Simulation summary

Sr5AgIn4 (#123) by r2SCAN => R at λ = 450 nm 54 %, R at λ = 550 nm 53 %, R at λ = 633 nm 64 %, R at λ = 650 nm 65 %
Ag2Au2Zn5 (#12) by r2SCAN => Ag 4d partial density of states at the Fermi level per eV per Ag atom 0.036, Au 5d partial density of states at the Fermi level per eV per Au atom 0.057, Zn 3d partial density of states at the Fermi level per eV per Zn atom 0.005